First-principles data

[SG4] K2InGaH4 (Amm2): bulk elastic modulus = 18 GPa